First-principles data

strontium magnesium nitride (SrMg2N2) (P-3m1, no. 164), (11-20) slab, 5.5-Å-thick slab / DFT (PBE) / surface energy 1.4 J/m2
lead tin fluoride (PbSnF4) (C2221, no. 20), Al(Sn), on 1 of 4 sublattice sites / DFT-LDA (remark: doubtful: the moment doesn't fit the electron count, so bands are partly filled on this k-mesh) / net spin moment of the cell 0.564 μB / largest spin moment on one atom 0.241 μB
γ-ZnCl2, free-standing 2D crystal, 1 ML / vdW-DF-cx / ionization energy 7.7 eV
InAlO3 (R3c), (11-20) surface, 10.4 Å film / DFT (PBE) / electron affinity 4.9 eV
lithium rhodium boride (LiRhB2) (P-6m2, no. 187), P(B), on 1 of 12 sublattice sites / rSCAN (remark: doubtful: the average over energy may be far from the value at the Fermi level itself, and can even change the other way) / density of states within about 0.4 eV of the Fermi level 0.342 states/eV per atom
NaO3Br (P213), (001) surface, 10.0 Å film / DFT (PBE) / ionization energy 6.5 eV
Laves phase CsBi2 (Fd-3m, no. 227), Cd(Bi), on 1 of 16 sublattice sites / rev-vdW-DF2 (remark: doubtful: it includes the strain energy of another functional's geometry) / substitution energy 0.6 eV
FePO3 (R3m), neutral Fe vacancy, 40-atom cell / DFT (PBEsol) / calculated widest gap near the Fermi level 0.340 eV / calculated gap between filled and empty levels 0.000 eV
Cu2CdSnTe2S2 (Fmm2, no. 42) / DFT (PBEsol) / shear modulus (Hill average) 20.68 GPa / Young's modulus (Hill average) 55.66 GPa / Poisson's ratio (Hill average) 0.346
2H-WS2 (P63/mmc, no. 194), Cr(W), on 1 of 8 sublattice sites / DFT (PBE) (remark: doubtful: it includes the strain energy of another functional's geometry) / substitution energy 0.7 eV
SiO2 (C2, no. 5), neutral v(O) (site 4 of 5), supercell size: 36 atoms, chemical potential limit: O-rich / DFT (PBEsol) / formation energy 5.8 eV
gallium aluminum antimonide (Ga5AlSb6) (P3m1, no. 156), neutral Al(i), 36-atom supercell / HSE06 hybrid DFT (remark: doubtful: the moment doesn't fit the electron count, so bands are partly filled on this k-mesh) / net spin moment of the cell 0.510 μB / largest spin moment on one atom 0.025 μB
yttrium scandium nitride (YSc2N3) (P2/m, no. 10), neutral v(Y), vs. pure elements, 24 atoms/cell / MACE-MPA-0 (machine-learned potential) / formation energy 8.0 eV
NiAs-type FeTe, (10-10) slab, 7.1-Å-thick slab / DFT-LDA / net magnetic moment 1.1 μB/atom
V2CO2 (I-4m2, no. 119), free-standing 2D crystal, 1 ML / PBE+D3(BJ) / mean distance to the nearest neighbour 1.819 Å / height between the outermost atoms 4.214 Å / lattice constant a 3.079 Å
B2 ScAg, Mg(Ag), on 1 of 16 sublattice sites / r2SCAN meta-GGA / density of states within about 0.4 eV of the Fermi level 0.849 states/eV per atom